Calculated properties

We ran LAK on r2SCAN geometries on a Zn atom (bonded to 4 O; to 5 O without the defect; 3.63 Å from the defect) at interstitial H (charge -1; as H on metal; nearest metals Zn at 1.6 Å, Zn at 1.7 Å, Ga at 2.7 Å, In at 2.9 Å and In at 3.3 Å) in a-InGaZnO4 cooled at a rate of 3 × 10¹² K/s (remark: such values missed their lab check; a learned potential made the glass; usually not the lowest form at this charge) and found that its ⁶⁷Zn quadrupolar coupling constant C_Q is 21.8 MHz.
When the reaction O-H* + MoCl5 → O-MoCl4* + HCl at a full inhibitor layer of benzotriazole (bound by benzotriazole + OH* → C6H4N3* + H2O; 3.6 per nm²) on a-Al2O3 with an OH site density of 7.2 sites/nm² (supercell area 1.11 nm², p_gas = 10 Pa) is calculated with transition-state theory on r2SCAN+rVV10 (remark: not checked against measurements; a structure isn't fully relaxed; from a constrained structure, not a true saddle; one patch of a glass that a learned potential made; the final products' energy is unknown; the slab has a lower form; with estimated vibrations), the lg(r_net / s⁻¹) per site, competing pathways excluded, T = 250 °C is -34.8, the lg(r_net / s⁻¹) per site, competing pathways excluded, T = 400 °C is -27.6 and the lg(r_net / s⁻¹) per site, competing pathways excluded, T = 550 °C is -23.0.
We ran r2SCAN + Boltzmann transport with a constant mean free path on HfVP [Pnma] (after r2SCAN structural relaxation, unit cell with b < a < c) (remark: not checked against measurements) and found that its orbital magnetoresistance with the field perpendicular to the current (three-axis average, field × mean free path = 100 T nm) is 3.6 %, its orbital magnetoresistance with the field perpendicular to the current (three-axis average, field × mean free path = 1000 T nm) is 100 %, its longitudinal Lorentz-force magnetoresistance Δρ/ρ_0 (three-axis mean, B × mean free path = 100 T nm) is 1.4 % and its longitudinal Lorentz-force magnetoresistance Δρ/ρ_0 (three-axis mean, B × mean free path = 1000 T nm) is 28 %.
When Li2Ca [Fd-3m] (cell and coordinates from the r²SCAN meta-GGA) is calculated with LAK, the ⟨v_F⟩ is 7.61 ×10⁵ m/s.
We ran r2SCAN+rVV10 on the reaction O(surface) + 1/2 S2(g) → S(surface) + 1/2 O2(g) on rearranged form of bare monoclinic HfO2(001), after replacing 5.7 O per nm² by S (1.05 nm^2 surface supercell) (remark: not checked against measurements; a rebuilt layer, which a real surface needn't reach) and found that its mean differential reaction energy over the range from zero to this coverage is 1.59 eV.
When gaseous PbH3⁻ (anion of: lead trihydride) is calculated with ωB97M-V//ωB97X-D3(BJ), the 2S+1 (ground state) is 1.
We ran ωB97X-D3(BJ) on gaseous TiCl3(NHtBu)⁻ (doublet, anion of: (tert-butylamido)trichlorotitanium) and found that its Hirshfeld charge on Ti is 0.29 e, its partial charge per Cl atom (Hirshfeld) is -0.34 e, its Hirshfeld charge on the tert-butylamido ligand is -0.26 e, its spin population (Hirshfeld) of the titanium atom is 0.90, its per-atom Cl Hirshfeld spin population is 0.02 and its Hirshfeld spin population on the tert-butylamido ligand is 0.03.
We ran rev-vdW-DF2 on OH(ads) on Mo(111) and found that its shortest O-Mo distance (adsorbate O, surface Mo) is 2.11 Å and its O-H bond length of the adsorbed species is 0.97 Å.
We ran DD-r2SCAN on Sc on Si's site in diamond cubic Si [Fd-3m] (net spin 1 μB at charge 0 and 0 μB at charge -1) (remark: such values missed their lab check) and found that its vertical emission energy for recombination of a conduction band electron with the defect in charge state 0 is 0.58 eV and its vertical optical ionization energy, hole to the valence band, initial charge state 0 is 0.57 eV.
We ran hybrid DFT (HSE06) on interstitial O in wurtzite ZnO [P63mc] (in its lowest form at each charge) (remark: not checked against measurements) and found that its relaxation volume at charge +1, Fermi level at the top of the valence band is 14.5 Å^3, its relaxation volume ΔV_rel of the +1 charge state, Fermi energy at the conduction band edge is 17.1 Å^3, its gradient of formation energy against tensile biaxial strain, (001) plane, charge +1, p-type limit (E_F at VBM) is -161 meV/%, its strain derivative of the defect formation energy for uniaxial stress along [100] (tensile strain positive), charge state +1, E_F at the VBM, minimum over defect orientations is -66 meV/% and its maximum strain derivative of the defect formation energy over orientations, uniaxial tension along [100], charge state +1, Fermi level at the VBM is -30 meV/%.
We ran ωB97M-V//ωB97X-D3(BJ) on the gas-phase dissociative electron attachment e⁻ + Mo(iPrCp)2H2 → Mo(iPrCp)2H⁻ + H (remark: not checked against measurements) and found that its thermochemical threshold E_th(0 K) is 2.09 eV.
We ran PBEsol ΔSCF on r2SCAN+rVV10 geometries on a Cl atom (bonded to W; Cl-W 2.31 Å) of intact adsorbed WCl5 on Ir(111) with one fcc-bound O atom per four top-layer Ir atoms (2×2 periodicity) (at a coverage of 0.98/nm²) (remark: its lab check passed, but had no case like this; a bond of the surface opens) and found that its Cl 2p3/2 XPS peak position on a Fermi-referenced binding-energy scale calibrated with one measured line is 197.91 eV.
We ran HSE06-D3(BJ)//r2SCAN+rVV10 on the etch step (*O)SiF3 + PF3(g) → *OPF2 + SiF4(g) (PF3 breaking the last Si-O back bond; once the site has reacted with 2 HF) on low-cristobalite SiO2(101) carrying 4.9 single silanol (≡Si–OH) sites per nm² (supercell cross-section 1.63 nm²) (remark: not checked against measurements) and found that its reaction energy from separated reactants to separated products is 0.08 eV.
We ran CCSD(T)//PBE0-D3(BJ) on the gas-phase reaction IrI → Ir + I (remark: not checked against measurements; spin-orbit coupling is treated only roughly) and found that its BDE_298 is 236.6 kJ/mol.
When the gas-phase dissociation HfCp(OH)3⁺ → Hf(OH)3⁺ + Cp is calculated with ωB97M-V//ωB97X-D3(BJ) (remark: not checked against measurements), the dissociation energy at 0 K is 2.30 eV.
We ran r2SCAN+rVV10 on the reaction C5H4N* + H2 → pyridine + H* at a full inhibitor layer of pyridine (bound by pyridine → C5H4N* + ½ H2; 4.5 per nm²) on clean (100) surface of TiN (simulation cell cross-section 1.78 nm²) and found that its d_TS(H–C) of the bond formed in the reaction is 1.44 Å, its H-H distance at the transition state, for a bond that the reaction breaks is 0.99 Å, its d_TS(C–Ti) of the bond cleaved in the reaction is 2.55 Å, its d_TS(N–Ti) of the bond cleaved in the reaction is 2.21 Å, its lower limit of the transition-state imaginary frequency is 1031 cm-1 and its ZPE correction to E_TS (reference: separated reactants) is 0.07 eV.
When the ligand redistribution MoOCl4(g) + BH3(g) → MoH(O)Cl3(g) + BH2Cl(g) is calculated with ωB97X-D3(BJ), the bond length r(Mo–Cl) (reactant 1, reacting bond) is 2.27 Å, the Mayer bond order of the reacting Mo-Cl bond in the first reactant is 1.09, the Hirshfeld stockholder charge of the first reactant's molybdenum atom is 0.82 e, the reacting B-H bond distance in reactant 2 is 1.20 Å, the MBO of the reacting B–H bond in reactant 2 is 0.98 and the Hirshfeld charge on B in the second reactant is 0.18 e.
We ran DFT-PBEsol on Ca migration by the interstitial mechanism in wurtzite GaN [P63mc] (path: the lowest for long-range travel within one plane, charge +2) (remark: not checked against measurements) and found that its diffusion barrier is 1.36 eV, its migration volume (positive if pressure raises the barrier) is 1.9 Å^3, its biaxial strain sensitivity of the activation energy for migration, (001) plane, tension positive is 210 meV/%, its lower limit over orientations of the slope of hopping barrier versus tensile strain, uniaxial loading along [100] is 70 meV/% and its max. dE_m/dε over orientations (uniaxial stress ∥ [100], tensile ε > 0) is 71 meV/%.
We ran r2SCAN+rVV10//rev-vdW-DF2 on solid Yb(bipy)(S2CNEt2)3 (molecular crystal, SG P21/c, 4 f.u./primitive cell) (remark: the same calculation in rev-vdW-DF2 missed its lab check on differences between like compounds) and found that its sublimation energy excluding zero-point and thermal contributions is 272.3 kJ/mol and its ΔH_sub(298 K) estimated as ΔE_static − 2RT is 267.3 kJ/mol.
When titanium at the Σ13 (31-40)[0001] symmetric tilt boundary of hexagonal close-packed Ru (substitutional at the most open Ru site, one solute per 0.83 nm²) is calculated with DFT (r2SCAN) (remark: this method missed its lab check), the segregation energy relative to a substitutional site in bulk Ru (negative = favorable segregation) is -0.81 eV.
When gaseous LaF is calculated with PBE0-D3(BJ), the interatomic distance between the central lanthanum atom and the fluorine atom of the ligand is 2.025 Å, the IAO net atomic charge on the central lanthanum atom is 0.42 e and the central-atom La charge from Bader charge analysis is 0.74 e.
When the band of the O-H stretch of OH bonded to Ge (2 modes per cell) at the reacting site before the step O-H* + Hf(NMe2)4 → O-Hf(NMe2)3* + HNMe2 on dimerized Ge(100)-(2×1) slab with one Ge–OH and one Ge–H bond per dimer (all Ge–OH on the same side of the row) (supercell cross-section 1.3 nm²) is calculated with DFT-PBEsol (remark: not checked against measurements; rough, from few k-points), the total in-plane IR intensity per cell (both components added) is 90 km/mol.
When the WF + H⁺ + 2e⁻ channel in the electron ionization of gas-phase WHF is calculated with ωB97M-V//ωB97X-D3(BJ) (remark: not checked against measurements), the thermochemical threshold E_th(0 K) is 16.58 eV.
We ran PBE0-D3(BJ)//ωB97X-D3(BJ) on the gas-phase dissociation GaMeF2 → GaMeF + F (remark: not checked against measurements) and found that its bond dissociation energy D_0 is 5.32 eV.